Computed values

When PrCOB (Cm) is calculated with r2SCAN meta-GGA (remark: has imaginary modes), the wavenumber of the most imaginary phonon mode is -22 cm⁻¹, the phonon cut-off frequency ν_max is 1357 cm⁻¹ and the frequency of the uppermost LO branch as q → 0 is 1357 cm⁻¹. When BaY2PdSe4 (Cmcm) is calculated with r2SCAN+rVV10 (remark: has imaginary modes), the wavenumber of the most imaginary phonon mode is -10 cm⁻¹, the phonon cut-off frequency ν_max is 235 cm⁻¹ and the frequency of the uppermost LO branch as q → 0 is 235 cm⁻¹. When Ag2ZnAlF7 (Imma) is calculated with r2SCAN meta-GGA (remark: has imaginary modes), the wavenumber of the most imaginary phonon mode is -25 cm⁻¹, the phonon cut-off frequency ν_max is 681 cm⁻¹ and the frequency of the uppermost LO branch as q → 0 is 681 cm⁻¹. When BaFeRuO6 (P312) is calculated with r2SCAN+U (remark: has imaginary modes), the wavenumber of the most imaginary phonon mode is -43 cm⁻¹.